First-principles data

r2SCAN+rVV10 predicts that EuI2 (Pnma, #62) has a G-modulus of 10 GPa and an E of 27 GPa.

r2SCAN+rVV10 predicts that KYBe4N4 (P4/mcc) has a G-modulus of 74 GPa and an E of 186 GPa.

r2SCAN meta-GGA gives WMnP (Pnma, #62) a G-modulus of 110 GPa and an E of 284 GPa.

r2SCAN+rVV10 gives K2LiAs3Te3O18 (P3, #143) a G-modulus of 32 GPa and an E of 82 GPa.

r2SCAN meta-GGA predicts that Ru3Ga2Al (P4/mmm, #123) has a G-modulus of 109 GPa and an E of 282 GPa.

r2SCAN+rVV10 gives CaAgUCl6 (P-6, #174) a G-modulus of 20 GPa and an E of 52 GPa.

r2SCAN meta-GGA predicts that ScBO3 (R32, #155) has a G-modulus of 55 GPa and an E of 149 GPa.

GGA-PBE predicts that SrIr2B2 (Fddd, #70) has a G-modulus of 67 GPa and an E of 178 GPa.

GGA-PBE predicts that SmCu2Ge2 (I4/mmm, #139) has a G-modulus of 55 GPa and an E of 140 GPa.

r2SCAN+rVV10 predicts that Tl3BiS3 (R3m, #160) has a G-modulus of 11 GPa and an E of 29 GPa.

r2SCAN meta-GGA gives LiBeSbO4 (Imma, #74) a G-modulus of 99.9 GPa and an E of 242 GPa.

r2SCAN meta-GGA gives GdCuAl (P-62m, #189) a G-modulus of 49 GPa and an E of 122 GPa.